Simulation summary

Formula, Case, Method, Remark, Average Cl-Pt ICOHP for added Cl at an fcc hollow site bonded to 3 Pt [eV], Average Cl-Pt bond order (ICOBI) for added Cl at an fcc hollow site bonded to 3 Pt
initially clean Pt(111) after adsorption of 1.2 Cl atoms per nm², "periodic surface cell, 0.80 nm² in area", r²SCAN+rVV10, from a provisional projection; r2SCAN+rVV10's magnetism here may be an artefact, -1.69, 0.24